Calculated properties

Task: estimate the ωB97M-V//ωB97X-D3(BJ) (ωB97X-V for some structures) result for the post-reaction complex for the gas-phase ligand metathesis MoOCl$_{4}$ + AlH$_{3}$ → MoH(O)Cl$_{3}$ + AlH$_{2}$Cl (singlet state) (remark: not checked against measurements).
Answer: enthalpy relative to the separated reactants at 298 K -222.4 kJ mol⁻¹

Task: estimate the ωB97M-V//ωB97X-D3(BJ) result for the product complex of the gas-phase silylation Cu(P(CH3)3)(acac) + SiH4 → Cu(P(CH3)3)(SiH3) + Hacac (singlet; Hacac: acetylacetone (enol), acac: acetylacetonate) (remark: not checked against measurements).
Answer: enthalpy relative to the separated reactants at 298 K 43.7 kJ mol⁻¹

Q: What does r2SCAN-D4//ωB97X-D3(BJ) give for the reactant complex of the gas-phase ligand exchange SiH3N(CH3)2 + Al(N(CH3)2)3 → SiH2(N(CH3)2)2 + AlH(N(CH3)2)2 (singlet state) (remark: not checked against measurements)?
A: The enthalpy relative to the separated reactants at 298 K is -84.4 kJ mol⁻¹.

Q: What does PBE0-D3(BJ)//ωB97X-D3(BJ) give for the pre-reactive complex in the gas-phase reaction of TiF$_{4}$ with HN(CH$_{3}$)$_{2}$ forming Ti(N(CH$_{3}$)$_{2}$)F$_{3}$ and HF (singlet state) (remark: not checked against measurements)?
A: The enthalpy relative to the separated reactants at 298 K is -88.5 kJ mol⁻¹.

Task: estimate the ωB97M-V//ωB97X-D3(BJ) result for the product complex for the gas-phase protonolysis reaction Rh(CH$_{2}$CHCH$_{2}$)$_{3}$ + CH$_{3}$OH → Rh(CH$_{2}$CHCH$_{2}$)$_{2}$(CH$_{3}$O) + CH$_{3}$CHCH$_{2}$ (singlet state) (remark: not checked against measurements).
Answer: enthalpy relative to the separated reactants at 298 K 7.2 kJ mol⁻¹

Task: estimate the PW6B95-D3(BJ)//ωB97X-D3(BJ) (ωB97X-V for some structures) result for an intermediate of the gas-phase oxidative addition MoCp(CO)(NO) + H2 → MoH2Cp(CO)(NO) (singlet, with both the old and the new bonds) (remark: not checked against measurements).
Answer: enthalpy relative to the separated reactants at 298 K -107.0 kJ mol⁻¹

Q: What does PW6B95-D3(BJ)//ωB97X-D3(BJ) give for the pre-reaction complex of the gas-phase oxidative addition RhCl(PF3)2 + HI → RhHClI(PF3)2 (total electron spin 0) (remark: not checked against measurements)?
A: The enthalpy relative to the separated reactants at 298 K is -78.5 kJ mol⁻¹.

Task: estimate the PBE0-D3(BJ)//ωB97X-D3(BJ) result for the pre-reaction complex of the gas-phase protolysis TaF$_{5}$ + HCl → TaClF$_{4}$ + HF (singlet state) (remark: not checked against measurements).
Answer: enthalpy relative to the separated reactants at 298 K -22.3 kJ mol⁻¹